Q: What does CHGNet 0.3.0 (machine-learned potential) give for tetragonal MoO2(001) surface (8.0-Å-thick slab)?
A: The E_surf is 1.10 J m⁻².

Q: What does DFT (PBEsol) give for a (001) slab of magnesium oxide (MgO) in No. 225 (10.5-Å-thick slab)?
A: The E_surf is 1.02 J m⁻².
Experiment gives the (001) surface of MgO (Fm-3m) a surface energy of 1.2 J/m² ((001) face, extrapolated to 0 K, cleavage or contact angle).

Q: What does DFT (r2SCAN) give for ZnHgSeTe(11-20) surface in No. 156 (4.3-Å-thick slab)?
A: The E_surf is 0.10 J m⁻².

Q: What does DFT (LDA) give for ordered PdGe0.5Si0.5(100) surface in No. 31 (3.5-Å-thick slab) (remark: doubtful: it includes the strain energy of another functional's geometry)?
A: The E_surf is 1.33 J m⁻².

Q: What does BLYP give for HfTi2CN2(010) surface in No. 44 (8.7-Å-thick slab) (remark: doubtful: it includes the strain energy of another functional's geometry)?
A: The E_surf is 1.02 J m⁻².

Q: What does PBE+rVV10L give for 4H-Ag(0001) surface (4.7-Å-thick slab)?
A: The E_surf is 1.01 J m⁻².
Experimentally, Ag (Fm-3m) has a mean surface energy of 1.14 J/m² (crystal-vapour).

Q: What does DFT (PBEsol) give for a (11-20) slab of barium silicide (BaSi2) in No. 191 (12.3-Å-thick slab)?
A: The E_surf is 0.49 J m⁻².

Q: What does DFT (PBEsol) give for a (110) slab of Mn-Au compound MnAu2 in No. 139 (11.8-Å-thick slab)?
A: The E_surf is 1.22 J m⁻².

Task: estimate the DFT (PBE) result for B2 AlNi(110) surface (6.1-Å-thick slab) (remark: doubtful: it includes the strain energy of another functional's geometry).
Answer: E_surf 1.56 J m⁻²

Task: estimate the PET-MAD-S 1.6 (machine-learned potential) result for chalcopyrite SnBeAs2(110) surface (11.9-Å-thick slab).
Answer: E_surf 0.84 J m⁻²

Task: estimate the DFT (PBE) result for the (110) surface of B2 TiZn in Pm-3m (13.1 Å film) (remark: doubtful: it includes the strain energy of another functional's geometry).
Answer: E_surf 2.11 J m⁻²

Q: What does PET-OMat-S (machine-learned potential) give for ordered Cd0.6Zn0.4S(010) surface in No. 8 (7.9-Å-thick slab)?
A: The E_surf is 0.34 J m⁻².

Task: estimate the MACE-MPA-0 (machine-learned potential) result for CuPt-ordered Ga0.5Al0.5As(11-20) surface in No. 160 (8.0-Å-thick slab).
Answer: E_surf 0.61 J m⁻²

Q: What does PET-OMat-S (machine-learned potential) give for the (11-20) surface of CaGa2 in P63/mmc (6.8 Å film)?
A: The E_surf is 0.76 J m⁻².

Q: What does DFT (r2SCAN) give for PdSeS(100) surface in No. 29 (11.7-Å-thick slab) (remark: doubtful: it includes the strain energy of another functional's geometry)?
A: The E_surf is 0.57 J m⁻².

Task: estimate the PBEsol+SOC result for rhombohedral Sb(0001) surface in No. 166 (11.0-Å-thick slab) (remark: doubtful: it includes the strain energy of another functional's geometry).
Answer: E_surf 0.28 J m⁻²